First-principles data

PBE predicts that orthorhombic AlAsIn2P2(100) (Imm2) (4.2 Å thick film) has a valence band maximum below the vacuum level of 5.49 eV.
PBE predicts that the (11-20) surface of AgCuAl2O4 (P-6m2) (4.4 Å film) has a valence band maximum below the vacuum level of 4.59 eV.
PBE gives the (11-20) surface of CuPt-ordered InGaSb2 (R3m) (9.1 Å film) a valence band maximum below the vacuum level of 4.57 eV.
PBEsol+D3(BJ) gives cubic gallium nitride(110) (8.0 Å thick film) a valence band maximum below the vacuum level of 5.83 eV. Experimentally, GaN (P63mc) has an ionisation energy of 7.5 eV (p-type; sum of electron affinity and band gap).
PBE predicts that orthorhombic AlGaInSb3(100) (Imm2) (4.4 Å thick film) has a valence band maximum below the vacuum level of 4.89 eV.
PBE+D3(BJ) predicts that a sheet of HfZr2Se6 (P-31m) (2 layers) has a valence band maximum below the vacuum level of 5.47 eV.
HSEsol predicts that a sheet of rhombohedral BiGeScTe4 (R3m) (layer count 1) (remark: doubtful) has a valence band maximum below the vacuum level of 6.12 eV.
PBEsol predicts that wurtzite GeSi(10-10) (P63mc) (6.8 Å film with H-terminated surfaces) has a valence band maximum below the vacuum level of 4.53 eV.
r2SCAN predicts that rock-salt lead selenide(001) (Fm-3m) (18.6 Å thick film) has a valence band maximum below the vacuum level of 4.69 eV.